Simulation summary

When YScInN3 (Amm2) is calculated with GGA-PBE, the electron effective mass is 0.31 m_e.
When a sheet of MoSeTe is calculated with r²SCAN, the electron effective mass is 0.55 m_e.
When a 2D form of MoS6Se2W3 (Cm) (1L nanosheet) is calculated with PBE+D3(BJ), the electron effective mass is 0.49 m_e.
When La4SeSO12 (C2) is calculated with AM05, the electron effective mass is 1.28 m_e.